DFT results

K10Zn4Ge4S17 [I-4m2] (temperature: 300) was studied in r2SCAN meta-GGA, where its κ_L,c(300 K) from DFT (r2SCAN) + phonon BTE equals 0.42 W/m·K.

ZnBeS2 [P-4m2] (temperature: 300) was studied in r2SCAN+rVV10, where its κ_L,c(300 K) from DFT (r2SCAN) + phonon BTE equals 21.85 W/m·K.

ZrSiO4 [I4_1/amd] (temperature: 300) was studied in r2SCAN meta-GGA, where its κ_L,c(300 K) from DFT (r2SCAN) + phonon BTE equals 24.14 W/m·K. In the lab, it shows a thermal conductivity of 4.05 W/(m K) (zircon, single crystal, along c, 311 K, natural mineral, high vacuum apparatus).

RuP4 [C2/c] (temperature: 300) was studied in r2SCAN meta-GGA, where its κ_L,c(300 K) from DFT (r2SCAN) + phonon BTE equals 16.95 W/m·K.

ZnGa12O19 [R-3] (temperature: 300) was studied in r2SCAN meta-GGA, where its κ_L,c(300 K) from DFT (r2SCAN) + phonon BTE equals 7.28 W/m·K.

PbNd3Sn3TaO14 [P3_121] (temperature: 300) was studied in r2SCAN meta-GGA, where its κ_L,c(300 K) from DFT (r2SCAN) + phonon BTE equals 1.49 W/m·K.

Within r2SCAN meta-GGA, TmBN2 [R-3m] (temperature: 300) is found to have a κ_L,c(300 K) from DFT (r2SCAN) + phonon BTE of 42.72 W/m·K.

Within r2SCAN meta-GGA, Cs2TlCdGaTe4 [P212121] (temperature: 300) is found to have a κ_L,c(300 K) from DFT (r2SCAN) + phonon BTE of 0.17 W/m·K.

Within r2SCAN+rVV10, Al4SnGeSb4 [R3m] (temperature: 300) is found to have a κ_L,c(300 K) from DFT (r2SCAN) + phonon BTE of 25.80 W/m·K.

Within r2SCAN meta-GGA, Lu6TeO12 [R-3] (temperature: 300) is found to have a κ_L,c(300 K) from DFT (r2SCAN) + phonon BTE of 6.38 W/m·K.

Mg3Sb2 [P-3m1] (temperature: 300) was studied in r2SCAN+rVV10, where its κ_L,c(300 K) from DFT (r2SCAN) + phonon BTE equals 1.60 W/m·K. Measurements on Mg3Sb2 (P-3m1) find a thermal conductivity of 1.4 W/(m K) (300 K, lattice part, p-type, approximate).

Within r2SCAN meta-GGA, IrPTe [Pbca] (temperature: 300) is found to have a κ_L,c(300 K) from DFT (r2SCAN) + phonon BTE of 16.76 W/m·K and an increase in κ_L from natural abundance to isotopically pure at room temperature in r2SCAN of 7.9 %.